Simulation summary

| Crystal | Space group | Case | Theory | Remark | Result |
|---|---|---|---|---|---|
| tetragonal Hg2Cd3Se5 | I-4m2, tetragonal | uniaxial strain ∥ [100]: +1% | MACE-MPA-0+D3(BJ) (machine-learned potential) | without LO-TO splitting | highest zone-center phonon 185 cm-1 |
| trigonal Mn2YO6 | P-31m, trigonal | - | DFT (PBEsol) | - | lowest optical phonon at the zone centre (negative if imaginary) 158.5 cm⁻¹ |
| Li3HF2 | P-3m1 | - | rev-vdW-DF2 | - | calculated smallest direct gap 5.847 eV |
| monoclinic AgPCO | P21/m, monoclinic | - | rVV10 | without LO-TO splitting | highest zone-center phonon 1886 cm-1 |